Calculated properties

According to DFT (r2SCAN), Sc4ZrZn (P4/mmm, #123) has a net spin moment of 0.00 μ_B/atom.

According to r2SCAN+U, HgNiF2 (Fdd2) has a net spin moment of 0.00 μ_B/atom.

According to r2SCAN+U, NaCo2CrF8 (Cmmm, #65) has a net spin moment of 0.00 μ_B/atom.

At the r2SCAN+U level, TlTiVF6 (C2/c, #15) shows a net spin moment of 0.00 μ_B/atom.

At the DFT (r2SCAN) level, Sc (scandium) (R-3m, #166) shows a net spin moment of 0.00 μ_B/atom.

According to r2SCAN+rVV10, Cs4Ce3YS8 (R-3m, #166) has a net spin moment of 0.06 μ_B/atom.

At the r2SCAN+U+rVV10 level, V3SIBr6 (Cm, #8) shows a net spin moment of 0.55 μ_B/atom.

At the r2SCAN+U level, RbPb2NpCl8 (P2/m, #10) shows a net spin moment of 0.33 μ_B/atom.

According to DFT (r2SCAN), La2Mn3FeSi4 (P-4m2) has a net spin moment of 0.27 μ_B/atom.

According to DFT (r2SCAN), CoC2N4H2 (cobalt hydrogencyanamide) (Pnnm, #58) has a net spin moment of 0.33 μ_B/atom.

According to r2SCAN+U, BaSrYWO6 (P-1, #2) has a net spin moment of 0.00 μ_B/atom.

According to r2SCAN+U, Na2Co2B12O21 (C2/c) has a net spin moment of 0.00 μ_B/atom.

According to r2SCAN+U, Li6MnFe3(PO4)6 (P1, #1) has a net spin moment of 0.03 μ_B/atom.

According to r2SCAN+U, Cs2MnCr3F12 (R-3m, #166) has a net spin moment of 0.28 μ_B/atom.

According to r2SCAN+U, Rb4CoSi2O7 (P-1, #2) has a net spin moment of 0.21 μ_B/atom.

At the r2SCAN+U level, CuAt2O6 (P21) shows a net spin moment of 0.00 μ_B/atom.